Calculated properties

monoclinic NaLa2RbTe4 in P2/m, #10 by HSE06 => calculated smallest direct gap 2.215 eV